RPBE-D3//r2SCAN+rVV10 gives HBr adsorbed on bare α-quartz SiO2(0001), closed by siloxane bridges (coverage 0.70 per nm², intact) (remark: not checked against measurements) an adsorption energy (negative if bound) of -0.24 eV.